Calculated properties

When LaV3O9 [P2_1/m] is calculated with r²SCAN, the calculated density is 4.19 g/cm^3, the energy above the convex hull of competing phases is 14 meV/atom and the cohesive energy per atom is 6.18 eV atom⁻¹. We ran r²SCAN on the Zr4W3Mo3Re2(11-20) surface [P-6m2] and found that its surface energy γ is 3.0 J/m^2. When LaPt [Cmcm] (elements: metals) is calculated with r²SCAN (remark: another defect is cheaper), the formation energy E_f of the most favorable swap defect between two different elements is 5.96 eV. We ran HSE on RbCa2Mo2O8(OH)·H2O [Cc] and found that its calculated min. direct gap is 5.98 eV, its calculated fundamental gap including spin–orbit effects is 5.98 eV, its calculated density is 3.20 g/cm^3 and its energy above the convex hull of competing phases is -1 meV/atom.